Calculated properties

Calculations on CuAgHgSiTe4 in I-4, tetragonal with DFT (LDA) yield a formation enthalpy of -0.06 eV per atom.
With r2SCAN+D4, we obtain for RbK2H3 in Immm a formation enthalpy of -0.25 eV per atom.
Calculations on Ba4SrTe5 in I4/mmm with BLYP (remark: doubtful: it includes the strain energy of another functional's geometry) yield a formation enthalpy of -1.89 eV per atom.
With PET-OMAD-S (machine-learned potential), we obtain for Zr3NbN4 in Pm-3m, cubic a formation enthalpy of -1.77 eV per atom.
With DFT (r2SCAN), we obtain for PbTe3 in P4/mmm a formation enthalpy of -0.18 eV per atom.
Calculations on AlGa3P3As in R3m, rhombohedral with r2SCAN+SOC yield a formation enthalpy of -0.55 eV per atom.
With DFT (PBEsol), we obtain for Hf2SnSe4Te2 in P3m1 (remark: doubtful: it includes the strain energy of another functional's geometry) a formation enthalpy of -0.82 eV per atom.
With AM05, we obtain for BaInGa3 in I-4m2, tetragonal a formation enthalpy of -0.43 eV per atom.
Calculations on AuZn2Ge in P6_3/mmc, hexagonal with DFT (PBEsol) yield a formation enthalpy of 0.09 eV per atom.
With HSE06+D3(BJ), we obtain for HgSb2S4 in C2/m a formation enthalpy of -0.37 eV per atom.
Calculations on B3Sb2P in Cmc2_1, orthorhombic with DFT (PBEsol) yield a formation enthalpy of 0.13 eV per atom.
With hybrid DFT (HSE06), we obtain for Ta5Ru in Cmmm, orthorhombic a formation enthalpy of -0.25 eV per atom.